{"formula": "Ca12Cu6In", "sg": "Im-3", "xc": "r²SCAN", "avg. Bader vol. (Ca) [Å^3]": 18.7, "avg. Bader vol. (Cu) [Å^3]": 39.0, "avg. Bader vol. (In) [Å^3]": 71.0}
{"formula": "C₆H₁₂Ga₄O₁₈P₆", "sg": "P1̄, #2", "xc": "r2SCAN + spin-orbit coupling", "r2SCAN band gap with spin-orbit coupling [eV]": 5.57}
{"formula": "K2MnBr2Cl2", "sg": "Immm", "xc": "r2SCAN+U+rVV10 shifted to the HSE06 gap", "zero-frequency electronic refractive index": 1.72, "ion-clamped dielectric constant": 2.98, "n(589 nm)": 1.75, "double refraction at long wavelengths": 0.027, "birefringence (λ = 589 nm)": 0.032, "Abbe no.": 36}
{"formula": "Cl₆KSnTm", "sg": "P312, #149", "xc": "r2SCAN+rVV10", "electron effective mass [m_0]": 2.70}
{"formula": "C₉H₁₄N₃O₁₀S₃Tb", "sg": "P1̄, #2", "xc": "r2SCAN+rVV10 shifted to the HSE06 gap", "remark": "4f levels left out", "direct-transition absorption onset at α = 1 × 10⁴ cm⁻¹ [eV]": 4.50, "calculated excess of the optical onset over the energy gap [eV]": 0.02, "direct-transition absorption onset at α = 10 × 10⁴ cm⁻¹ [eV]": 4.51, "linear absorption coefficient (direct transitions, 589 nm) [per μm]": 0.00, "theoretical maximum power conversion efficiency of a 0.5 μm thick solar cell from direct absorption [%]": 0.0}
{"formula": "CoLa", "sg": "R3̄m, #166", "xc": "r2SCAN+rVV10", "imaginary dielectric function ε_2 (interband only) at 3 eV": 15, "imaginary dielectric function ε_2 (interband only) at 5 eV": 5.6}
{"formula": "ordered YGe₀.₅Si₀.₅", "sg": "Pmc2₁, #26", "xc": "r²SCAN", "imaginary dielectric function ε_2 (interband only) at 3 eV": 16, "imaginary dielectric function ε_2 (interband only) at 5 eV": 11}
{"formula": "KNO", "sg": "C2/m, #12", "xc": "r²SCAN", "avg. Bader vol. (K) [Å^3]": 19.1, "avg. Bader vol. (N) [Å^3]": 11.6, "avg. Bader vol. (O) [Å^3]": 16.1}
{"formula": "MnRbScTe₃", "sg": "Cmcm, #63", "xc": "HSE", "calculated minimum vertical gap between the valence and conduction bands [eV]": 1.89, "calculated band gap with SOC [eV]": 1.72}
{"formula": "BaMo₅O₁₅Sr₄", "sg": "P4/mmm, #123", "xc": "r2SCAN+U", "nearest-neighbour bond length d(Mo–O) [angstrom]": 1.89, "nearest-neighbour bond length d(Sr–O) [angstrom]": 2.75, "nearest-neighbour bond length d(Ba–O) [angstrom]": 2.87}
{"formula": "Cu₂Ir₂La₃Si₄", "sg": "Immm, #71", "xc": "r²SCAN", "La-5d N(E_F) per eV per La atom": 1.06, "La-4f N(E_F) per eV per La atom": 0.081, "Ir-5d N(E_F) per eV per Ir atom": 0.27, "Cu-3d N(E_F) per eV per Cu atom": 0.12, "Si-3p N(E_F) per eV per Si atom": 0.27}
{"formula": "KMgAsO₄·6H₂O", "sg": "Pmn2₁, #31", "xc": "r2SCAN+rVV10", "potassium 3p occupation number per atom": 6.0, "VBM-referenced center of mass of the occupied K 3p partial DOS [eV]": -11.44, "hydrogen 1s occupation number per atom": 0.4, "VBM-referenced center of mass of the occupied H 1s partial DOS [eV]": -6.43, "arsenic 4s occupation number per atom": 0.5, "VBM-referenced center of mass of the occupied As 4s partial DOS [eV]": -7.63}
{"formula": "BHfRhRu₂", "sg": "P4/mmm, #123", "xc": "r²SCAN", "nearest-neighbour bond length d(Rh–B) [angstrom]": 2.02, "nearest-neighbour bond length d(Ru–B) [angstrom]": 2.05, "nearest-neighbour bond length d(Hf–Ru) [angstrom]": 2.88}
{"formula": "Ti3RhC", "sg": "Cmcm", "xc": "r²SCAN", "optical reflectivity R at 450 nm [%]": 48, "optical reflectivity R at 550 nm [%]": 52, "optical reflectivity R at 633 nm [%]": 56, "optical reflectivity R at 650 nm [%]": 56}
{"formula": "CsNaB2Br8", "sg": "P-3", "xc": "r2SCAN+rVV10", "DOS effective mass m_d* of the conduction band [m_0]": 3.0, "effective conduction band density of states (300 K) [cm^-3]": 1.3e+20, "energy difference between the first and second conduction bands [eV]": 0.00, "valence-band hole effective mass [m_0]": 5.9, "density of states effective mass of holes [m_0]": 9.6, "N_V (300 K) [cm^-3]": 7.5e+20}
{"formula": "Ag₂S₃", "sg": "Fdd2, #43", "xc": "r2SCAN+rVV10", "average net Bader charge per Ag atom [e]": 0.41, "average net Bader charge per S atom [e]": -0.27}
{"formula": "AlPd₄", "sg": "P2₁3, #198", "xc": "r²SCAN", "nearest-neighbour bond length d(Pd–Al) [angstrom]": 2.50}
{"formula": "CeCl₆U", "sg": "P6̄, #174", "xc": "r2SCAN+U", "highest spin moment in any atom-centred sphere [Bohr magnetons]": 2.77}
{"formula": "Fe₂GaMn", "sg": "F4̄3m, #216", "xc": "r²SCAN", "density of states at the Fermi level [per eV per atom]": 0.37}
{"formula": "CdTi₂", "sg": "I4/mmm, #139", "xc": "r²SCAN", "lightness (L*)": 81, "redness (a*)": -3, "b* (CIELAB color)": 2, "CIELAB chroma C*": 3}
{"formula": "Ba2Pd3PtAs4", "sg": "P-4m2", "xc": "r²SCAN", "Ba-5d N(E_F) per eV per Ba atom": 0.44, "Pd-4d N(E_F) per eV per Pd atom": 0.39, "Pt-5d N(E_F) per eV per Pt atom": 0.60, "As-4s N(E_F) per eV per As atom": 0.048, "As-4p N(E_F) per eV per As atom": 0.59}
{"formula": "Br₁₂OsSe₂", "sg": "C2/m, #12", "xc": "r2SCAN+rVV10", "separation of the two highest valence bands in the VBM spin channel [eV]": 0.34}
{"formula": "AcF₈Mn₂Na", "sg": "I4̄, #82", "xc": "r2SCAN+U", "nearest-neighbour bond length d(Mn–F) [angstrom]": 2.05, "nearest-neighbour bond length d(Na–F) [angstrom]": 2.46, "nearest-neighbour bond length d(Ac–F) [angstrom]": 2.48}
{"formula": "Ge₂In₃RhSc₂Y", "sg": "Amm2, #38", "xc": "r²SCAN", "density of states at the Fermi level [per eV per atom]": 0.29}